DFT results

Mg2CdZn2Se5 [Imm2], temperature: 300, grain: 20, mass of: Mg, mass: 112.4 by Boltzmann equation in r2SCAN, with Mg's mass set to 112.4 -> share of the lattice thermal conductivity that is tunnelling between modes at 300 K by the Boltzmann equation in r2SCAN, with one element's mass changed 2.42 %, share of the heat-carrying phonons' scattering that is by four-phonon collisions at 300 K by the Boltzmann equation in r2SCAN, with one element's mass changed 14.2 %, free path beyond which half of the heat is carried at 300 K by the Boltzmann equation in r2SCAN, with one element's mass changed 120.5 nm, lattice thermal conductivity along a at 300 K by the Boltzmann equation in r2SCAN, with one element's mass changed 8.09 W/(m K), lattice thermal conductivity along b at 300 K by the Boltzmann equation in r2SCAN, with one element's mass changed 5.88 W/(m K), lattice thermal conductivity along c at 300 K by the Boltzmann equation in r2SCAN, with one element's mass changed 7.57 W/(m K)
Cu2MgIn2S5 [Cm, #8] by r2SCAN+rVV10 -> shear modulus 24 GPa, Young's modulus 66 GPa
trirutile MgSb2O6 by strained cells' stresses (r2SCAN) -> longitudinal modulus, as AMSET was given it 330 GPa
YInS3 [P21/m, #11] by r2SCAN, harmonic -> top of the phonon spectrum by r2SCAN 404 cm⁻¹, lowest phonon among the waves that double the cell (negative if imaginary) by r2SCAN 31 cm⁻¹, ratio of the lowest phonon gap's upper edge to its lower (1 if there is no gap) by r2SCAN 1, root-mean-square displacement of In along one axis at 0 K by r2SCAN 0.0442 Å, mean frequency of In's vibrations by r2SCAN 117 cm⁻¹, mean force constant of In by r2SCAN 144 N/m
MnP-type ZrTe by the Boltzmann equation for a metal (r2SCAN, scaled by Ziman's formula, with PBEsol's spin-orbit correction) -> phonon-limited resistivity at 77 K by Ziman's formula in r2SCAN, with any correction for spin-orbit coupling 14.51 μΩ cm
Ga2SiTe [Pna21] by HSE -> calculated band gap 1.18 eV
Sr2GaTaO6 [P4/mcc, #124] by r2SCAN with the gap of HSE06, with independent particles -> highest principal long-wave refractive index 2.02, energy of the single oscillator that stands for its dispersion 9.5 eV
Mn2In2Ge [P-3m1, #164] by r²SCAN -> bulk modulus 61 GPa
FeNi7 [Fm-3m, #225] by r²SCAN -> calculated band gap 0.00 eV
double perovskite Ba2ScNbO6 [Fm-3m] by r²SCAN -> lattice thermal conductivity along a at 300 K by the Boltzmann equation in r2SCAN 6.96 W/(m K), lattice thermal conductivity along b at 300 K by the Boltzmann equation in r2SCAN 6.96 W/(m K), lattice thermal conductivity along c at 300 K by the Boltzmann equation in r2SCAN 6.96 W/(m K), free path beyond which half of the heat is carried at 300 K by the Boltzmann equation in r2SCAN 14.6 nm, mean lattice thermal conductivity with one isotope of each element at 300 K by the Boltzmann equation in r2SCAN 6.98 W/(m K), share of the heat-carrying phonons' scattering that is by four-phonon collisions at 300 K by the Boltzmann equation in r2SCAN 8.0 %
BaMg2Ga2N4 [Cm, #8] by HSE -> volume 13.3 Å³ per atom
LuFe4Al8 [I4/mmm, #139] by GGA-PBEsol -> mean spin polarisation of a current that phonons alone scatter 40 %, largest spin polarisation along any direction of a current that phonons alone scatter 66 %, size of the mean spin polarisation of a current that phonons alone scatter 40 %, phonon-limited resistivity at 300 K along the best direction 18.20 μΩ cm
Sc2Zr3N4 [P-3m1, #164] by r²SCAN -> formation energy -1.79 eV per atom
angelellite (Fe4O3(AsO4)2), (1-11)-oriented surface by r2SCAN+U -> surface energy 0.73 J/m²
Sr4HfO6 [R-3c, #167] by HSE -> calculated least direct gap 5.37 eV
Cu2MgSnTe4 [I-42m, #121], temperature: 600, carriers: electrons, doping: 19 by r²SCAN -> calculated band gap with spin-orbit coupling 0.23 eV